DFT results

We ran PBEsol ΔSCF on r2SCAN+rVV10 geometries on a C atom (bonded to 3 H and N; one of 8 alike) of intact adsorbed Ti(NMe2)4 on clean (110) surface of molybdenum (coverage = 0.89/nm2) (remark: not checked against measurements; the hole is probably overscreened in this small cell; a charge-transfer final state, so the main line may lie higher) and found that its core-level C 1s binding-energy shift (relative to C bonded to 3 H and N in gaseous Ti(NMe2)4, after adding the adsorbate-free surface's work function) is 0.07 eV.
We ran PBEsol ΔSCF on r2SCAN+rVV10 geometries on a C atom (in C2H4; bonded to 2 H and C, and to Si of the surface) of reacted C2H4 (inserted into a surface Si-N bond) on amorphous Si3N4 surface with 4.3 NH2 and 4.3 NH groups per nm² (coverage = 0.86/nm2) (remark: not checked against measurements; one small patch, and a learned potential made the glass; the surface is metastable, as it has a lower form; other products may be lower) and found that its core-level C 1s binding-energy shift (relative to C bonded to 2 H and C in gaseous C2H4) is -2.93 eV.
We ran r2SCAN ΔSCF on r2SCAN+rVV10 geometries on a C atom (in C13H17HfO; bonded to H, 2 C and Hf; one of 8 alike) of the adsorbed product of the step O-H* + Hf(MeCp)2Me(OMe) → O-Hf(MeCp)2(OMe)* + CH4 on α-cristobalite SiO2(101) with 4.9 Q³ silanols/nm² (coverage = 0.61/nm2) (remark: not checked against measurements; the product may have lower forms) and found that its core-level C 1s binding-energy shift (relative to C bonded to H, 2 C and Hf in gaseous Hf(MeCp)2Me(OMe), 1.42, 1.42 and 2.50 Å from its heavy neighbours) is 0.36 eV, its initial-state part of the C 1s shift (relative to C bonded to H, 2 C and Hf in gaseous Hf(MeCp)2Me(OMe), 1.42, 1.42 and 2.50 Å from its heavy neighbours) is 0.89 eV and its final-state (screening) part of the C 1s shift (relative to C bonded to H, 2 C and Hf in gaseous Hf(MeCp)2Me(OMe), 1.42, 1.42 and 2.50 Å from its heavy neighbours) is -0.53 eV.
When a C atom (in C2H6N; bonded to 3 H and N; one of 2 alike) of the adsorbed product of the step HfCp(NMe2)3 → Hf(C5H5)(NMe2)2* + NMe2* on unpassivated silicon (100) in the p(2×2) tilted-dimer structure (coverage = 0.85/nm2) is calculated with HSE06 ΔSCF on r2SCAN+rVV10 geometries (remark: not checked against measurements; the product may have lower forms), the core-level C 1s binding-energy shift (relative to C bonded to 3 H and N in gaseous HfCp(NMe2)3) is -0.34 eV.
When a C atom (bonded to 4 Si at 1.88 to 1.89 Å; 6.8 Å into the 4H-SiC from the interface) in a stack of SiO2 film on (11-20)-oriented 4H-SiC is calculated with r2SCAN ΔSCF on HSE06 geometries (remark: atoms' shifts narrowly missed their lab check; one small model of the interface), the core-level C 1s binding-energy shift (relative to the mean line inside the 4H-SiC) is 0.00 eV.
We ran r2SCAN ΔSCF on r2SCAN+rVV10 geometries on a C atom (in C2H6ClSi; bonded to 3 H and Si, and to Ru of the surface) of reacted SiMe2Cl2 (split into C2H6ClSi (on Ru) and Cl (on Ru)) on clean (0001) surface of ruthenium (coverage = 0.99/nm2) (remark: not checked against measurements; other products may be lower) and found that its core-level C 1s binding-energy shift (relative to C bonded to 3 H and Si in gaseous SiMe2Cl2, after adding the adsorbate-free surface's work function) is -1.78 eV, its initial-state part of the C 1s shift (relative to C bonded to 3 H and Si in gaseous SiMe2Cl2, after adding the adsorbate-free surface's work function) is 1.02 eV and its final-state (screening) part of the C 1s shift (relative to C bonded to 3 H and Si in gaseous SiMe2Cl2, after adding the adsorbate-free surface's work function) is -2.80 eV.
When a C atom (in C6H18N3Si; bonded to 3 H and N; C-N 1.45 Å) of reacted SiH(NMe2)3 (split into C6H18N3Si (on Rh) and H (on Rh)) on clean (111) surface of rhodium (coverage = 1.01/nm2) is calculated with r2SCAN ΔSCF on r2SCAN+rVV10 geometries (remark: not checked against measurements; other products may be lower; the hole is probably overscreened in this small cell), the core-level C 1s binding-energy shift (relative to C bonded to 3 H and N in gaseous SiH(NMe2)3, after adding the adsorbate-free surface's work function) is -0.50 eV and the final-state (screening) part of the C 1s shift (relative to C bonded to 3 H and N in gaseous SiH(NMe2)3, after adding the adsorbate-free surface's work function) is -1.77 eV.
We ran r2SCAN ΔSCF on r2SCAN+rVV10 geometries on a C atom (bonded to 3 H and Si; C-Si 1.90 Å) of intact adsorbed SiMe4 on Ir(111)-(2×2) with 0.25 ML of O in fcc sites (coverage = 0.98/nm2) (remark: not checked against measurements) and found that its core-level C 1s binding-energy shift (relative to C bonded to 3 H and Si in gaseous SiMe4, after adding the adsorbate-free surface's work function) is -0.94 eV, its initial-state part of the C 1s shift (relative to C bonded to 3 H and Si in gaseous SiMe4, after adding the adsorbate-free surface's work function) is 1.83 eV and its final-state (screening) part of the C 1s shift (relative to C bonded to 3 H and Si in gaseous SiMe4, after adding the adsorbate-free surface's work function) is -2.77 eV.
We ran HSE06 ΔSCF on r2SCAN+rVV10 geometries on a C atom (in CH3; bonded to 3 H, and to Si of the surface) of reacted AlMe3 (split into C2H6Al (on Ge and Si) and CH3 (on Si)) on clean Si0.5Ge0.5(100)-p(2×2) with buckled dimers (coverage = 0.82/nm2) (remark: not checked against measurements; one random arrangement of the alloy; other products may be lower) and found that its core-level C 1s binding-energy shift (relative to C bonded to 3 H and Al in gaseous AlMe3) is -0.67 eV.
We ran PBEsol ΔSCF on r2SCAN+rVV10 geometries on a C atom (bonded to H and 2 C) of intact adsorbed acetylacetone (enol) on clean (111) surface of aluminum (coverage = 0.91/nm2) (remark: not checked against measurements) and found that its core-level C 1s binding-energy shift (relative to C bonded to H and 2 C in gaseous Hacac, after adding the adsorbate-free surface's work function) is -1.93 eV.
When a C atom (bonded to 3 H and N; one of 2 alike) of intact adsorbed SiMe3(NMe2) on bare, unpassivated (100) MgO (coverage = 0.71/nm2) is calculated with PBEsol ΔSCF on r2SCAN+rVV10 geometries (remark: not checked against measurements), the core-level C 1s binding-energy shift (relative to C bonded to 3 H and N in gaseous SiMe3(NMe2)) is -0.62 eV.
We ran PBEsol ΔSCF on r2SCAN+rVV10 geometries on a C atom (in C2H6N; bonded to 3 H and N; one of 2 alike) of the adsorbed product of the step SiMe3(NMe2) → SiMe3* + NMe2* on clean rutile TiO2(110) surface (coverage = 0.87/nm2) (remark: not checked against measurements; the product may have lower forms) and found that its core-level C 1s binding-energy shift (relative to C bonded to 3 H and N in gaseous SiMe3(NMe2)) is -0.13 eV.